| Crystal | Symmetry | Case | Functional | Longest distance from Mo to its first shell of neighbours [Å] | Mean transverse strain [%] |
|---|---|---|---|---|---|
| WMo3Te8 | Pmm2 | +1% uniaxial strain along [001] | rev-vdW-DF2 | 2.741 | -0.224 |
| W2MoO9 | Cmmm | -0.8% uniaxial strain along [001] | GGA-PBE | 1.913 | 0.058 |